Task: estimate the r2SCAN+rVV10//rev-vdW-DF2 result for H2O on the Al-terminated (110) surface of D0₂₃ ZrAl3 (remark: the same calculation in rev-vdW-DF2 missed its lab check on binding energies).
Answer: harmonic free energy of adsorption at 10 Pa (200 °C) 0.40 eV, harmonic free energy of adsorption at 10 Pa (300 °C) 0.62 eV and harmonic free energy of adsorption at 10 Pa (400 °C) 0.83 eV